Computed values

formula; case; method; remark; highest stable charge [e]; lowest stable charge [e]
ferroelectric orthorhombic zirconium oxide; Al interstitial; DD-RSH-CAM; "a lower state may be missing; a further charge may be stable; this method missed its lab check"; 3; -1
zinc-blende cadmium(II) sulfide; Sn-on-S substitution; DFT-HSE06; a further charge may be stable; 4; -1